DFT results

Formula, Symmetry, System, Functional, Result
CdBr2, -, "two-dimensional crystal, uniaxial strain ε_yy = -1%, y in-plane and ⊥ shortest lattice vector", DFT-PBEsol, "energy relative to the unstrained cell 0.435 meV/atom; uniaxial stress, positive in tension -0.261 N/m"
beta-Cr2N, P-31m, "-2.4% uniaxial strain along [0001], other dimensions held", CHGNet 0.3.0 (machine-learned potential), "energy relative to the unstrained cell 5.981 meV/atom; uniaxial stress, positive in tension -7.960 GPa"
21R-SiC, -, shear strain of +2.25% between the [1-100] and [0001] directions, MEAM (force field), energy relative to the unstrained cell 1.854 meV/atom; shear stress 2.561 GPa
RbUO3Cl, "P2_1/m, monoclinic", uniaxial [100] strain of +3%, PBEsol+SOC, "energy relative to the unstrained cell 2.445 meV/atom; uniaxial stress, positive in tension 1.236 GPa"
wurtzite ZnTe, -, +3% isotropic strain within the (11-20) plane, Stillinger-Weber (force field), "energy relative to the unstrained cell 12.85 meV/atom; mean in-plane stress, positive in tension 2.434 GPa"
Ta2V4FeIr, "Pm, monoclinic", uniaxial [010] strain of +0.5%, PET-OMat-S (machine-learned potential), "energy relative to the unstrained cell 0.333 meV/atom; uniaxial stress, positive in tension 1.502 GPa"
Li4CdN2, C2/m, "+2.4% biaxial strain in the (0001) plane, other dimensions held", MACE-MPA-0 (machine-learned potential), "energy relative to the unstrained cell 5.001 meV/atom; mean in-plane stress, positive in tension 2.781 GPa"
Ba2PtCu, "R3m, rhombohedral", -2.25% isotropic strain within the (0001) plane, PET-OMat-S (machine-learned potential), "energy relative to the unstrained cell 9.020 meV/atom; mean in-plane stress, positive in tension -1.740 GPa"
TiPt8, I4/mmm, -1% uniaxial strain along [110], PET-MAD-S 1.6 (machine-learned potential), "energy relative to the unstrained cell 0.967 meV/atom; uniaxial stress, positive in tension -2.026 GPa"
ordered In0.8Ga0.2Sb0.4As0.6, "Cm, monoclinic", +0.5% isotropic strain within the (100) plane, MACE-MPA-0 (machine-learned potential), "energy relative to the unstrained cell 0.416 meV/atom; mean in-plane stress, positive in tension 0.430 GPa"
Sn2GeSi, R-3m, +2.4% biaxial strain in the (11-20) plane, GFN1-xTB (tight binding), "energy relative to the unstrained cell 9.605 meV/atom; mean in-plane stress, positive in tension 2.251 GPa"
ordered Hf0.5Ti0.5O2, "P-42_1m, tetragonal", -0.8% isotropic strain within the (001) plane, MS2, "energy relative to the unstrained cell 1.940 meV/atom; mean in-plane stress, positive in tension -3.257 GPa"